AgHg2Te2I (Imm2); HSE06 with spin-orbit coupling; Rashba parameter at the valence band maximum (HSE06) 1.37 eV Å; overall single-axis fraction of the CBM spin texture (HSE06) 50 %; HSE06 lowest direct band gap minus fundamental band gap, both including spin–orbit coupling 0.02 eV; overall uniaxial spin fraction at the valence band maximum in HSE06 51 %; HSE06 VBM valley splitting 0.000 meV